Within r2SCAN, a (010) slab of B$_2$SiW$_2$ (No. 65) is found to have a work function φ of 4.49 eV. Within r2SCAN+rVV10, Bi$_2$Sn$_3$Te$_6$ (No. 166) is found to have an electron density-of-states effective mass of 0.65 m_e, a hole density-of-states effective mass of 0.33 m_e, a minimum interband spacing to the next-higher band over near-edge electron states of 0.07 eV, an electron effective mass in the lightest direction of 0.19 m_e, an electron effective mass in the heaviest direction of 0.75 m_e and an absolute CBM offset between spin channels of 0.00 eV. double perovskite Ba$_2$IrO$_6$Y was studied in r2SCAN, where its density equals 7.42 g cm⁻³, its formation energy with respect to competing phases equals -54 meV atom⁻¹, its cohesive energy per atom equals 5.87 eV atom⁻¹ and its DOS at E$_F$ equals 0.30 per eV per atom. Within r2SCAN, Cu2MnGeS4 (Pmn21) is found to have a calculated band gap of 1.14 eV. Measurements on it find a band gap of 2.21 eV. Within r2SCAN, AsHf$_2$Te$_2$ (No. 166) is found to have a formation energy per atom of -1.06 eV atom⁻¹. Within r2SCAN+U, quasi-harmonic to first order, FFeO (No. 84) is found to have an axial thermal expansivity d(ln c)/dT at 300 K from r2SCAN+U of 8.8 ppm/°C. Within HSE06, Bi$_4$CdSe$_7$ (No. 164) is found to have a calculated minimum direct band gap of 0.89 eV. Within r2SCAN, Li2Ti4O9 (P-3c1) is found to have a κ$_L$ along the highest-κ direction at 300 K (r2SCAN, BTE) of 4.27 W/mK. ordered Hg$_{0.5}$Cd$_{0.25}$Zn$_{0.25}$S (No. 121) was studied in HSE06, where its calculated band gap equals 1.40 eV. ordered AgCd$_{0.5}$Zn$_{1.5}$GaS$_4$ (No. 1) was studied in HSE06, where its calculated band gap equals 2.71 eV. Within PBEsol, Hf$_2$InPd$_2$ (No. 127) is found to have an elastic shear modulus of 59 GPa and a Young's modulus E of 157 GPa. Within r2SCAN, Ca$_2$O$_9$PbSi$_3$ (No. 2) is found to have a highest directional κ$_L$ at 300 K (r2SCAN) of 2.37 W/mK.